Computed values

## AlInO3 [R3c], +0.8% biaxial strain in the (0001) plane
PET-OMAD-S (machine-learned potential) results
strain-induced change in total energy: 1.745 meV atom⁻¹
⟨σ_∥⟩ (tension positive): 3.385 GPa

## Pt4SSe4Te3 [P3m1, trigonal], (0001) biaxial strain, ε = +1.5%
PBE+D3(BJ) results
strain-induced change in total energy: 5.186 meV atom⁻¹
⟨σ_∥⟩ (tension positive): 2.630 GPa

## MgCdZn2O4 [Pmm2], -1% biaxial strain in the (100) plane
MACE-MPA-0 (machine-learned potential) results
strain-induced change in total energy: 1.505 meV atom⁻¹
⟨σ_∥⟩ (tension positive): -1.804 GPa

## ordered Sn0.125Ge0.875 [P3m1, trigonal], (0001) biaxial strain, ε = -1.5%
GFN1-xTB (tight binding) results
strain-induced change in total energy: 4.334 meV atom⁻¹
⟨σ_∥⟩ (tension positive): -1.872 GPa

## ordered In0.75Ga0.25N [Pm, monoclinic], (001) biaxial strain, ε = -1%
GFN1-xTB (tight binding) results
strain-induced change in total energy: 1.527 meV atom⁻¹
⟨σ_∥⟩ (tension positive): -1.405 GPa

## BiSb [R3m, rhombohedral], (11-20) biaxial strain, ε = +4.5%
PET-OMat-S (machine-learned potential) results
strain-induced change in total energy: 24.56 meV atom⁻¹
⟨σ_∥⟩ (tension positive): 1.899 GPa

## SiO2 [P6222, hexagonal], +2.4% shear deformation between [0001] and [11-20]
Tersoff (force field) results
strain-induced change in total energy: -0.478 meV atom⁻¹
shear stress component: -0.172 GPa

## Cd2Zn2S3Se [R3m, rhombohedral], +3% [0001] uniaxial strain
GGA-PBEsol results
strain-induced change in total energy: 5.682 meV atom⁻¹
uniaxial stress (tension positive): 2.859 GPa

## PbSnSeTe [P4/mmm], -3% biaxial strain in the (001) plane, other dimensions held
PET-OMat-S (machine-learned potential) results
strain-induced change in total energy: 23.09 meV atom⁻¹
⟨σ_∥⟩ (tension positive): -4.218 GPa

## MgCd2HgTe4 [Cm, monoclinic], -1.2% [001] uniaxial strain
MACE-MPA-0 (machine-learned potential) results
strain-induced change in total energy: 0.571 meV atom⁻¹
uniaxial stress (tension positive): -0.415 GPa

## InGaAlAs3 [Imm2, orthorhombic], under uniaxial strain of -1.5% in the [010] direction, other dimensions fixed
PET-OMat-S (machine-learned potential) results
strain-induced change in total energy: 1.997 meV atom⁻¹
uniaxial stress (tension positive): -1.668 GPa

## ordered In0.5Ga1.5O3 [Cm, monoclinic], (010) biaxial strain, ε = -3%
PET-OMat-S (machine-learned potential) results
strain-induced change in total energy: 19.21 meV atom⁻¹
⟨σ_∥⟩ (tension positive): -8.699 GPa

## WMoCo6 [P-6m2], +0.5% biaxial strain in the (0001) plane
EAM (force field) results
strain-induced change in total energy: 0.664 meV atom⁻¹
⟨σ_∥⟩ (tension positive): 1.710 GPa

## Cd7ZnS4Te4 [R3m, rhombohedral], +2% [0001] uniaxial strain
GGA-PBEsol results
strain-induced change in total energy: 2.087 meV atom⁻¹
uniaxial stress (tension positive): 1.290 GPa

## Cu3Ni [I4/mmm, tetragonal], -1% [100] uniaxial strain
MEAM (force field) results
strain-induced change in total energy: 0.324 meV atom⁻¹
uniaxial stress (tension positive): -0.887 GPa

## delafossite PtCoO2, under uniaxial strain of -4.5% in the [11-20] direction, other dimensions fixed
r²SCAN results
remark: doubtful
strain-induced change in total energy: 28.60 meV atom⁻¹

## PbSn4Te5 [I4/mmm, tetragonal], (100) biaxial strain, ε = +2%
r²SCAN results
strain-induced change in total energy: 6.854 meV atom⁻¹
⟨σ_∥⟩ (tension positive): 1.622 GPa

## Sn7Si5 [P3m1, trigonal], under uniaxial strain of +2.4% in the [11-20] direction, other dimensions fixed
SevenNet-l3i5 (machine-learned potential) results
strain-induced change in total energy: 3.652 meV atom⁻¹
uniaxial stress (tension positive): 1.671 GPa

## In5P4Sb [I-4m2], +2% uniaxial strain along [100]
GGA-PBEsol results
strain-induced change in total energy: 2.533 meV atom⁻¹
uniaxial stress (tension positive): 1.513 GPa

## Co2PtNiSi4 [Pm, monoclinic], -1.2% [010] uniaxial strain
GFN1-xTB (tight binding) results
remark: doubtful: it relaxed to a cell whose proportions differ from the given one's by over 8%
strain-induced change in total energy: 0.342 meV atom⁻¹
uniaxial stress (tension positive): -0.873 GPa

## CsSc3Au2Te6 [C2/m, monoclinic], +0.75% [010] uniaxial strain
SevenNet-0 (machine-learned potential) results
strain-induced change in total energy: 0.183 meV atom⁻¹
uniaxial stress (tension positive): 0.246 GPa

## ZnHfO3 [R3c, rhombohedral], (11-20) biaxial strain, ε = +1%
SevenNet-l3i5 (machine-learned potential) results
strain-induced change in total energy: 1.826 meV atom⁻¹
⟨σ_∥⟩ (tension positive): 2.428 GPa

## Pt3IrAl4 [R3, rhombohedral], +1% [0001] uniaxial strain
PET-MAD-S 1.6 (machine-learned potential) results
strain-induced change in total energy: 0.986 meV atom⁻¹
uniaxial stress (tension positive): 2.084 GPa

## Sr2HfTiO6 [I4/m, tetragonal], biaxially strained by +3% in the (110) plane, cell otherwise fixed
GGA-PBEsol results
strain-induced change in total energy: 28.08 meV atom⁻¹
⟨σ_∥⟩ (tension positive): 11.21 GPa

## MgSnZn2O4 [P-42m], -0.8% uniaxial strain along [001]
MACE-MPA-0+D3(BJ) (machine-learned potential) results
strain-induced change in total energy: 0.107 meV atom⁻¹
uniaxial stress (tension positive): -0.323 GPa

## Ag2PdP2O7 [C2/c, monoclinic], biaxially strained by +2% in the (010) plane, cell otherwise fixed
GGA-PBE results
strain-induced change in total energy: 3.370 meV atom⁻¹
⟨σ_∥⟩ (tension positive): 2.018 GPa

## K2PdC2 [P-3m1, trigonal], +1.2% [0001] uniaxial strain
PET-MAD-S 1.6 (machine-learned potential) results
strain-induced change in total energy: 2.393 meV atom⁻¹
uniaxial stress (tension positive): 2.714 GPa

## InGaSSe [R3m, rhombohedral], +1.5% [11-20] uniaxial strain
MACE-MPA-0+D3(BJ) (machine-learned potential) results
strain-induced change in total energy: 1.325 meV atom⁻¹
uniaxial stress (tension positive): 1.073 GPa

## ordered Sn0.125Si0.875C [R3m, rhombohedral], -1% [11-20] uniaxial strain
PET-OMAD-S (machine-learned potential) results
strain-induced change in total energy: 1.398 meV atom⁻¹
uniaxial stress (tension positive): -4.046 GPa

## anatase TiO2 [I41/amd, tetragonal], (110) biaxial strain, ε = +0.5%
GFN1-xTB (tight binding) results
strain-induced change in total energy: 0.355 meV atom⁻¹
⟨σ_∥⟩ (tension positive): 1.100 GPa

## covellite CuS, +3.6% [0001] uniaxial strain
MACE-MPA-0 (machine-learned potential) results
strain-induced change in total energy: 9.836 meV atom⁻¹
uniaxial stress (tension positive): 4.856 GPa

## ilmenite-type KSbO3, +6.75% shear deformation between [0001] and [11-20]
MACE-MPA-0 (machine-learned potential) results
strain-induced change in total energy: 5.276 meV atom⁻¹
shear stress component: 1.590 GPa